WHfC [P3m1, no. 156]
functional: PET-OMat-S (machine-learned potential)
arithmetic mean of the Voigt and Reuss shear moduli: 103.4 GPa
Young's modulus (Voigt–Reuss–Hill average): 268.2 GPa
elastic tensor component C11: 396.4 GPa
elastic tensor component C12: 122.8 GPa
elastic tensor component C13: 135.7 GPa
elastic tensor component C33: 393.6 GPa

ordered W0.5Mo0.5Se2 [P-3m1, no. 164]
functional: GFN1-xTB (tight binding)
arithmetic mean of the Voigt and Reuss shear moduli: 30.20 GPa
Young's modulus (Voigt–Reuss–Hill average): 75.29 GPa
elastic tensor component C11: 154.2 GPa
elastic tensor component C12: 25.58 GPa
elastic tensor component C13: 10.27 GPa

SnSrO3 [Pm-3m, no. 221], constrained to the BaSnO3 lattice
functional: LDA
arithmetic mean of the Voigt and Reuss shear moduli: 88.35 GPa
Young's modulus (Voigt–Reuss–Hill average): 217.4 GPa
elastic tensor component C11: 264.4 GPa
elastic tensor component C12: 69.49 GPa
elastic tensor component C44: 82.76 GPa

wurtzite Si0.5Ge0.5 [P63mc, no. 186]
functional: GFN1-xTB (tight binding)
arithmetic mean of the Voigt and Reuss shear moduli: 37.59 GPa
Young's modulus (Voigt–Reuss–Hill average): 96.76 GPa
E − E(P3m1): 13.66 meV per atom

ordered Mg2Sn0.5Ge0.5 [P4/mmm, no. 123]
functional: r2SCAN
arithmetic mean of the Voigt and Reuss shear moduli: 41.37 GPa
Young's modulus (Voigt–Reuss–Hill average): 97.75 GPa
elastic tensor component C11: 107.4 GPa
elastic tensor component C12: 19.86 GPa
elastic tensor component C13: 25.26 GPa

ScN [P63/mmc, no. 194]
functional: r2SCAN+rVV10
arithmetic mean of the Voigt and Reuss shear moduli: 135.5 GPa
Young's modulus (Voigt–Reuss–Hill average): 332.3 GPa
relative energy (rocksalt phase = 0): 347.4 meV per atom
Poisson's ratio (Voigt–Reuss–Hill average): 0.226
longitudinal wave velocity of the polycrystalline aggregate: 9.582 km/s

ordered Sn0.25Ge0.125Si0.625 [Cm, no. 8]
functional: GFN1-xTB (tight binding)
arithmetic mean of the Voigt and Reuss shear moduli: 30.68 GPa
Young's modulus (Voigt–Reuss–Hill average): 76.92 GPa

InBPAs [Pmm2, no. 25]
functional: PET-OMAD-S (machine-learned potential)
arithmetic mean of the Voigt and Reuss shear moduli: 39.99 GPa
Young's modulus (Voigt–Reuss–Hill average): 104.4 GPa
Poisson's ratio (Voigt–Reuss–Hill average): 0.305
Vickers hardness predicted by an empirical model: 6.038 GPa
longitudinal wave velocity of the polycrystalline aggregate: 5.256 km/s
vt (polycrystal): 2.783 km/s

ZnHgCdS3 [P3m1, no. 156]
functional: Stillinger-Weber (force field)
arithmetic mean of the Voigt and Reuss shear moduli: 32.72 GPa
Young's modulus (Voigt–Reuss–Hill average): 85.98 GPa
elastic tensor component C11: 127.5 GPa
elastic tensor component C12: 53.31 GPa
elastic tensor component C13: 50.87 GPa
elastic tensor component C33: 127.8 GPa

Hg2STe [P3m1]
functional: PET-OMat-S+D3(BJ) (machine-learned potential)
arithmetic mean of the Voigt and Reuss shear moduli: 8.91 GPa
Young's modulus (Voigt–Reuss–Hill average): 25.05 GPa
elastic tensor component C11: 57.69 GPa
elastic tensor component C12: 37.12 GPa
elastic tensor component C13: 35.30 GPa
elastic tensor component C33: 68.44 GPa

bcc Cu
functional: EAM (force field)
arithmetic mean of the Voigt and Reuss shear moduli: 31.67 GPa
Young's modulus (Voigt–Reuss–Hill average): 87.67 GPa
elastic tensor component C11: 131.3 GPa
elastic tensor component C12: 123.6 GPa
elastic tensor component C44: 87.91 GPa
E − E(I4/mmm): 0.00 meV per atom
lab value: Cu (Fm-3m): shear modulus = 46 GPa (99.90% pure); Cu (fcc, Fm-3m): Young's modulus = 125 GPa (298 K)

MgCsF3 [Pm-3m, no. 221]
functional: PET-MAD-S 1.6 (machine-learned potential)
arithmetic mean of the Voigt and Reuss shear moduli: 42.80 GPa
Young's modulus (Voigt–Reuss–Hill average): 107.6 GPa
elastic tensor component C11: 113.9 GPa
elastic tensor component C12: 53.64 GPa
elastic tensor component C44: 54.17 GPa
Poisson's ratio (Voigt–Reuss–Hill average): 0.257

Y2MgS4 [P-6m2, no. 187]
functional: PET-OMat-S (machine-learned potential)
arithmetic mean of the Voigt and Reuss shear moduli: 8.69 GPa
Young's modulus (Voigt–Reuss–Hill average): 24.70 GPa
elastic tensor component C11: 58.52 GPa
elastic tensor component C12: 48.62 GPa
elastic tensor component C13: 36.86 GPa
elastic tensor component C33: 116.6 GPa

NbTiBa2O6 [P4/mmm, no. 123]
functional: MACE-MPA-0 (machine-learned potential)
arithmetic mean of the Voigt and Reuss shear moduli: 87.56 GPa
Young's modulus (Voigt–Reuss–Hill average): 221.7 GPa
elastic tensor component C11: 285.7 GPa
elastic tensor component C12: 96.83 GPa
elastic tensor component C13: 98.69 GPa
elastic tensor component C33: 263.1 GPa

B1 AlN
functional: PET-OMAD-S (machine-learned potential)
arithmetic mean of the Voigt and Reuss shear moduli: 222.2 GPa
Young's modulus (Voigt–Reuss–Hill average): 515.2 GPa
elastic tensor component C11: 441.1 GPa
elastic tensor component C12: 157.6 GPa
elastic tensor component C44: 300.2 GPa
Poisson's ratio (Voigt–Reuss–Hill average): 0.159
lab value: AlN (P63mc): shear modulus = 126 GPa (ceramic, hot-pressed), Poisson's ratio = 0.24 (ceramic, 298 K, hot-pressed); AlN (wurtzite, P63mc): Young's modulus = 300 GPa (ceramic)

PdMg2 [P6222, no. 180]
functional: MACE-MPA-0 (machine-learned potential)
arithmetic mean of the Voigt and Reuss shear moduli: 24.66 GPa
Young's modulus (Voigt–Reuss–Hill average): 65.64 GPa
elastic tensor component C11: 106.3 GPa
elastic tensor component C12: 46.75 GPa
elastic tensor component C13: 38.76 GPa
elastic tensor component C33: 120.6 GPa

Ni3CoGeSi3 [Pm, no. 6]
functional: MACE-MPA-0 (machine-learned potential)
arithmetic mean of the Voigt and Reuss shear moduli: 73.05 GPa
Young's modulus (Voigt–Reuss–Hill average): 190.4 GPa
Poisson's ratio (Voigt–Reuss–Hill average): 0.303
longitudinal wave velocity of the polycrystalline aggregate: 6.260 km/s
vt (polycrystal): 3.328 km/s
Debye temperature (elastic): 479.2 K

InCuAg [R3m, no. 160]
functional: PET-OMAD-S (machine-learned potential)
arithmetic mean of the Voigt and Reuss shear moduli: 28.36 GPa
Young's modulus (Voigt–Reuss–Hill average): 77.03 GPa
elastic tensor component C11: 111.2 GPa
elastic tensor component C12: 70.75 GPa
elastic tensor component C13: 77.46 GPa
elastic tensor component C33: 153.7 GPa

CrNbCSi [Pmm2, no. 25]
functional: MACE-MPA-0 (machine-learned potential)
arithmetic mean of the Voigt and Reuss shear moduli: 63.75 GPa
Young's modulus (Voigt–Reuss–Hill average): 174.1 GPa
Poisson's ratio (Voigt–Reuss–Hill average): 0.365
longitudinal wave velocity of the polycrystalline aggregate: 6.903 km/s
vt (polycrystal): 3.180 km/s
Debye temperature (elastic): 463.6 K

Cu2GaAlO4 [P-3m1]
functional: SevenNet-l3i5+D3(BJ) (machine-learned potential)
arithmetic mean of the Voigt and Reuss shear moduli: 64.68 GPa
Young's modulus (Voigt–Reuss–Hill average): 172.2 GPa
elastic tensor component C11: 249.4 GPa
elastic tensor component C12: 79.95 GPa
elastic tensor component C13: 109.9 GPa
elastic tensor component C33: 542.2 GPa

BiSb [P63/mmc, no. 194]
functional: PET-OMAD-S (machine-learned potential)
arithmetic mean of the Voigt and Reuss shear moduli: 16.95 GPa
Young's modulus (Voigt–Reuss–Hill average): 45.45 GPa
E − E(R3m): 78.84 meV per atom

Ru2WTa [Pmmm, no. 47]
functional: MACE-MPA-0 (machine-learned potential)
arithmetic mean of the Voigt and Reuss shear moduli: 75.50 GPa
Young's modulus (Voigt–Reuss–Hill average): 205.2 GPa
Poisson's ratio (Voigt–Reuss–Hill average): 0.359
longitudinal wave velocity of the polycrystalline aggregate: 4.764 km/s
vt (polycrystal): 2.235 km/s
Debye temperature (elastic): 299.9 K

NbZrHfN3 [I4mm, no. 107]
functional: PET-MAD-S 1.6 (machine-learned potential)
arithmetic mean of the Voigt and Reuss shear moduli: 115.3 GPa
Young's modulus (Voigt–Reuss–Hill average): 295.3 GPa
elastic tensor component C11: 405.6 GPa
elastic tensor component C12: 208.1 GPa
elastic tensor component C13: 90.67 GPa
elastic tensor component C33: 439.1 GPa

Ag6SiMoO8 [R3, no. 146]
functional: PET-OMat-S (machine-learned potential)
arithmetic mean of the Voigt and Reuss shear moduli: 11.48 GPa
Young's modulus (Voigt–Reuss–Hill average): 31.78 GPa
elastic tensor component C11: 54.63 GPa
elastic tensor component C12: 31.42 GPa
elastic tensor component C13: 48.66 GPa
elastic tensor component C33: 81.51 GPa